{"compound": "amorphous Si₃N₄ surface with 4.3 F atoms and 4.3 NH groups per nm²", "system": "reaction N-H* + SiMe3(NMe2) → N-SiMe3* + HNMe2 (SiMe3(NMe2) = (dimethylamino)trimethylsilane), 1.16 nm² supercell, gas pressure 10 Pa", "method": "transition-state theory on optB88-vdW//r²SCAN+rVV10", "remark": "not checked against measurements; its edge-sharing tetrahedra may be unusually reactive; one patch of a glass that a learned potential made; the slab has a lower form", "Arrhenius activation energy for desorption of the gaseous product at 250 °C [eV]": 0.44, "lg(k_des/s⁻¹) for gaseous product desorption, T = 250 °C": 11.7}
{"compound": "a-HfO₂ with a surface OH coverage of 6.7 per nm²", "system": "reaction OH* + toluidine → C7H8N* + H2O (toluidine = p-toluidine), 1.19 nm² supercell, gas pressure 10 Pa", "method": "transition-state theory on ωB97M-V//r²SCAN+rVV10", "remark": "not checked against measurements; one patch of a glass that a learned potential made; with estimated vibrations", "Arrhenius activation energy for desorption of the gaseous product at 250 °C [eV]": 0.86, "lg(k_des/s⁻¹) for gaseous product desorption, T = 250 °C": 8.3}
{"compound": "methyl-terminated amorphous SiO₂ with residual OH (2.8 Si-CH₃ and 1.4 OH per nm²), a model of SiOCH", "system": "reaction O-H* + Ru(EtCp)(dmpd) → O-Ru(EtCp)* + Hdmpd (Ru(EtCp)(dmpd) = (2,4-dimethylpentadienyl)(ethylcyclopentadienyl)ruthenium) at a full inhibitor layer of (dimethylamino)trimethylsilane (bound by SiMe3(NMe2) + H* → SiC3H9* + C2H7N; 0.7 per nm²), 1.45 nm² supercell, gas pressure 10 Pa", "method": "transition-state theory on ωB97M-V//r²SCAN+rVV10", "remark": "not checked against measurements; one patch of a glass that a learned potential made; the slab may have a lower form; with estimated vibrations", "Arrhenius activation energy for desorption of the gaseous product at 250 °C [eV]": 1.44, "lg(k_des/s⁻¹) for gaseous product desorption, T = 250 °C": 5.9}
{"compound": "a-Al₂O₃ with a surface OH coverage of 7.2 per nm²", "system": "reaction O-H* + APTES → O-Si(OEt)2(C3H8N)* + EtOH (APTES = (3-aminopropyl)triethoxysilane), 1.11 nm² supercell, gas pressure 10 Pa", "method": "transition-state theory on HSE06-D3(BJ)//r²SCAN+rVV10", "remark": "not checked against measurements; one patch of a glass that a learned potential made; the slab has a lower form", "Arrhenius activation energy for desorption of the gaseous product at 250 °C [eV]": 0.90, "lg(k_des/s⁻¹) for gaseous product desorption, T = 250 °C": 8.5}